Computed values

r2SCAN+rVV10 predicts that ZnTiNb2O8 [C2/c] has a calculated least direct gap of 3.37 eV.